First-principles data

We ran r²SCAN on Zr2Nb3Re in R-3m and found that its net magnetic moment is 0.00 μB/atom. We ran r2SCAN+U on LaMn2AsF4 in Pmmm and found that its net magnetic moment is 0.00 μB/atom. We ran r²SCAN on CaLu2Ag2S5 in R3m and found that its net magnetic moment is 0.00 μB/atom. We ran r2SCAN+rVV10 on BeHCl in Cmc2_1 and found that its net magnetic moment is 0.00 μB/atom. When intermetallic CsPt3Bi in Cmcm is calculated with r²SCAN, the net magnetic moment is 0.00 μB/atom. When the chromium niobium tungsten oxide Cr2NbWO8 in P2 is calculated with r²SCAN, the net magnetic moment is 0.58 μB/atom. We ran r2SCAN+rVV10 on the gadolinium nickel phosphide GdNi4P2 in P4_2/mnm and found that its net magnetic moment is 0.00 μB/atom. When Lu4Ta2O11 in C2/m is calculated with GGA-PBE, the net magnetic moment is 0.00 μB/atom.